1T-germanium ditelluride (space group P-3m1) / BEEF-vdW / lowest zone-center optical phonon frequency (negative if imaginary): 91.45 cm-1